## aniline adsorbed on Si(111), with one Cl on each top Si atom, molecular adsorption, coverage 0.87 nm⁻²
ωB97M-V//r2SCAN+rVV10 results
remark: not checked against measurements
adsorption energy, defined as E(adsorbate/surface) − E(surface) − E(free adsorbate): -0.44 eV

## atomic Cl adsorbed on α-cristobalite SiO2(101) with 4.9 single silanols per nm², coverage of 0.61 nm⁻²
rev-vdW-DF2//r2SCAN+rVV10 results
remark: the same calculation in r2SCAN+rVV10 missed its lab check
adsorption energy, defined as E(adsorbate/surface) − E(surface) − E(free adsorbate): -0.54 eV
ΔE_ads relative to ½ Cl2(g): 0.88 eV